crystal; symmetry; method; result
Ba7SSe5; Cmcm; r2SCAN+rVV10; "principal EFG component Vzz at the S site 1.78 ×10²¹ V/m²; asymmetry parameter of the electric field gradient at S 0.30; modulus of the sulfur nuclear quadrupole coupling e²Qq/h 2.98 MHz; max. NQR freq. (S) 1.51 MHz"
As2KO6Rb; C2/c; r2SCAN; "principal EFG component Vzz at the Rb site -2.83 ×10²¹ V/m²; asymmetry parameter of the electric field gradient at Rb 0.46; modulus of the rubidium nuclear quadrupole coupling e²Qq/h 9.13 MHz; max. NQR freq. (Rb) 4.72 MHz; principal EFG component Vzz at the K site 0.74 ×10²¹ V/m²; asymmetry parameter of the electric field gradient at K 0.15"
Au6GaMn; C2/m; r2SCAN; "principal EFG component Vzz at the Mn site -1.63 ×10²¹ V/m²; asymmetry parameter of the electric field gradient at Mn 0.31; modulus of the manganese nuclear quadrupole coupling e²Qq/h 13.0 MHz; max. NQR freq. (Mn) 3.84 MHz; principal EFG component Vzz at the Ga site -7.30 ×10²¹ V/m²; asymmetry parameter of the electric field gradient at Ga 0.76"
BaMn(CO3)2; R-3; r2SCAN+U; "principal EFG component Vzz at the Ba site 2.12 ×10²¹ V/m²; asymmetry parameter of the electric field gradient at Ba 0.00; modulus of the barium nuclear quadrupole coupling e²Qq/h 12.1 MHz; max. NQR freq. (Ba) 6.04 MHz; principal EFG component Vzz at the Mn site -0.18 ×10²¹ V/m²; asymmetry parameter of the electric field gradient at Mn 0.09"